DFT results

[LAK on r²SCAN geometries] amorphous indium gallium zinc oxide with an atomic ratio of In:Ga:Zn = 3:1:1, O atom (bonded to 3 In and 1 Zn; to 3 In without the defect; 3.90 Å from the defect) at interstitial H (charge +1; as a hydroxyl; nearest metals Zn at 2.3 Å, Zn at 2.5 Å, In at 2.6 Å, In at 2.8 Å and In at 2.8 Å) (remark: such values missed their lab check; a learned potential made the glass; includes a lasting rearrangement of the glass): C_Q(¹⁷O) = 2.09 MHz
[r2SCAN] amorphous In-Ga oxide (In:Ga = 1:2), O atom (bonded to 3 Ga; 3.12 Å from the defect) at an O vacancy with one H 3.4 Å away (charge +1; as H on metal; the missing O was bonded to 1 In and 3 Ga; the metals nearest to the vacant site are Ga at 1.8 Å, Ga at 2.0 Å, Ga at 2.2 Å, In at 2.7 Å and Ga at 3.3 Å) (remark: such values missed their lab check; a learned potential made the glass): C_Q(¹⁷O) = 5.54 MHz, η_Q = 0.81
[r²SCAN with semicore states] amorphous indium gallium zinc oxide with an atomic ratio of In:Ga:Zn = 1:1:4, O atom (bonded to 1 In and 3 Zn at 1.95 to 2.08 Å), non-defective cell, melt-quench realization 5 (remark: such values missed their lab check; a learned potential made the glass): C_Q(¹⁷O) = -2.19 MHz
[r2SCAN] amorphous form of InGaZnO4, O atom (bonded to 2 In, 1 Ga and 1 Zn; 2.77 Å from the defect) at an O vacancy with one H 2.2 Å away (charge -1; as H on metal; the missing O was bonded to 1 In, 1 Ga and 1 Zn; the metals nearest to the vacant site are In at 1.6 Å, Ga at 1.7 Å, Zn at 2.5 Å, Zn at 2.7 Å and Ga at 3.7 Å) (remark: such values missed their lab check; a learned potential made the glass; metals trap two of the electrons, and in HSE06 such forms are almost never as stable as charge +1): C_Q(¹⁷O) = -3.08 MHz, η_Q = 0.26
[r²SCAN with semicore states] non-crystalline Ga-Zn oxide of metal composition Ga:Zn = 2:1, O atom (bonded to 3 Ga at 1.88 to 1.91 Å), non-defective cell, melt-quench realization 8 (remark: such values missed their lab check; a learned potential made the glass): C_Q(¹⁷O) = 5.32 MHz
[LAK on r²SCAN geometries] amorphous indium gallium zinc oxide with an atomic ratio of In:Ga:Zn = 1:2:1, O atom (bonded to 2 In and 1 Zn; 2.93 Å from the defect) at an O vacancy holding one H (charge +1; as H on metal; the missing O was bonded to 2 In, 1 Ga and 1 Zn; nearest metals Zn at 2.0 Å, In at 2.2 Å, In at 2.3 Å, Ga at 2.5 Å and In at 3.3 Å) (remark: such values missed their lab check; a learned potential made the glass): C_Q(¹⁷O) = 4.34 MHz
[HSE06 on r²SCAN geometries] amorphous indium gallium zinc oxide with an atomic ratio of In:Ga:Zn = 2:3:1, O atom (bonded to 1 In and 2 Ga; 2.92 Å from the defect) at an O vacancy holding two H (charge +2; as one H on metal and a hydroxyl; the missing O was bonded to 1 In and 2 Ga; nearest metals Ga at 1.8 Å, In at 2.2 Å, Ga at 2.5 Å, Ga at 3.4 Å and Ga at 3.8 Å) (remark: such values missed their lab check; a learned potential made the glass): C_Q(¹⁷O) = 6.09 MHz
[r2SCAN] amorphous Ga-Zn oxide (Ga:Zn = 1:5), O atom (bonded to 1 Ga and 2 Zn; 3.60 Å from the defect) at interstitial H (charge -1; as H on metal; nearest metals Zn at 1.7 Å, Zn at 1.7 Å, Zn at 2.2 Å, Zn at 2.8 Å and Zn at 3.4 Å) (remark: such values missed their lab check; a learned potential made the glass; usually not the lowest form at this charge): C_Q(¹⁷O) = -4.68 MHz, η_Q = 0.78